Crystal; Symmetry; Case; Theory; Remark; Result; experiment
W4Co8NiPt3; I4/mmm; -; r2SCAN meta-GGA; -; volume 12.4 Å³/atom; -
Heusler FeCo2Ge; Fm-3m, cubic; zinc on the iron site (ZnFe), 1 in 8; r2SCAN meta-GGA; -; "lattice constant a 5.694 Å; mean distance from the doped site to its 8 nearest neighbours 2.510 Å; change in volume per atom -0.491 %"; -
La2PdNiCu; P21/m, monoclinic; (010) slab, 14.5 Å film; DFT (PBEsol); -; "mean distance to the nearest neighbour 2.651 Å; distance between the film's outermost nuclei 12.39 Å; shortest distance between two atoms 2.418 Å"; -
disilicon tritelluride; -; two-dimensional (2D) nanosheet; DFT-LDA; -; work function 4.91 eV; -
AlB2-type HfB2; P6/mmm; Re substituting for Hf, 1 in 8; PET-OMat-S (machine-learned potential); -; substitution energy 3.37 eV; -
Sc3Ru2Ir; P-3m1, trigonal; (10-10) slab, 11.7 Å film; HSEsol; -; theoretical band gap 0.00 eV; -
CsThS2F; P21/m, monoclinic; -; DFT (PBEsol); -; theoretical smallest direct gap 2.911 eV; -
HgZn3Se3Te; P3m1, trigonal; neutral vacancy on the tellurium sublattice (VTe), 32-atom cell; HISS; -; "theoretical widest gap near the Fermi level 0.830 eV; theoretical gap between filled and empty levels 0.830 eV"; -
BaZnS2O8; P-3, trigonal; neutral vacancy on the sulfur sublattice (VS), 36-atom cell; PBEsol+SOC; -; "net spin moment of the cell 6 μB; largest spin moment on one atom 1.214 μB; largest orbital moment on one atom, in size 0.002 μB"; -
MnPd4Al5; P4/mmm, tetragonal; -; DFT (PBEsol); -; volume 13.7 Å³/atom; -
ZnIn3AsTe4; P1; Cu substituting for Zn, 1 in 4; HSE06 hybrid DFT; doubtful: the k-mesh, or the interpolation on it, may be too coarse; theoretical widest gap near the Fermi level 1.292 eV; -
HfZrS3Te; P2/m, monoclinic; niobium on the hafnium site (NbHf) (4-fold site), 1 in 4; N12; doubtful; "net spin moment of the cell 0.240 μB; largest spin moment on one atom 0.104 μB"; -
SrCa2Al; P4mm, tetragonal; (110) slab, 5.4 Å film; r²SCAN+rVV10; doubtful; density of states within about 0.2 eV of the Fermi level 0.887 states/eV per atom; -
Tl2Po; P3; Sb substituting for Po (site 1 of 3), 11.1% Sb; optB88-vdW; doubtful: the moment doesn't fit the electron count, so bands are partly filled on this k-mesh; "net spin moment of the cell 0.692 μB; largest spin moment on one atom 0.084 μB"; -
Y2SiS; I41/amd, tetragonal; -; DFT-LDA; doubtful: it includes the strain energy of another functional's geometry; formation energy -1.54 eV/atom; -
Cd4SnS4Se; R3m, rhombohedral; (11-20) slab, 7.8 Å film; DFT-LDA; doubtful: it includes the strain energy of another functional's geometry; surface energy 0.73 J/m2; -
Au5Ag2In3; C2/c, monoclinic; -; MACE-MPA-0 (machine-learned potential); -; formation energy -0.11 eV/atom; -
PtNi6; R-3, rhombohedral; -; DFT (PBEsol); -; "density of states within about 0.4 eV of the Fermi level 1.484 states/eV per atom; spin polarisation near the Fermi level -59.69 %; largest spin moment on one atom 0.671 μB"; -
Ca2Pd3AuSi4; P-4m2; neutral C interstitial, 30-atom cell, from the pure elements; HSE06 hybrid DFT; doubtful: it includes the strain energy of another functional's geometry; formation energy 1.99 eV; -
delta-strontium metasilicate; -; -; SevenNet-l3i5 (machine-learned potential); -; formation energy -3.01 eV/atom; SrSiO3 (C2/c): formation enthalpy -1633.9 kJ/mol (298 K)
Mg2Eu; P63/mmc; (10-10) surface, 16.2 Å film; r2SCAN meta-GGA; -; "density of states within about 0.2 eV of the Fermi level 0.929 states/eV per atom; spin polarisation near the Fermi level 23.75 %; largest spin moment on one atom 7.246 μB"; -
In3P2Sb; P3m1; neutral P interstitial, 48-atom cell, from the pure elements; PET-OMat-S (machine-learned potential); -; formation energy 1.99 eV; -
scheelite-type yttrium orthovanadate; -; tungsten on the vanadium site (W_V), 1 in 4; r2SCAN meta-GGA; -; "lattice constant a 5.081 Å; lattice constant c 11.11 Å; mean distance from the doped site to its 4 nearest neighbours 1.789 Å; change in volume per atom 1.222 %"; -
ZnInNO; Pca21, orthorhombic; neutral indium-on-zinc antisite defect (InZn), 32-atom cell, from the pure elements; DFT-LDA; doubtful: it includes the strain energy of another functional's geometry; formation energy 0.54 eV; -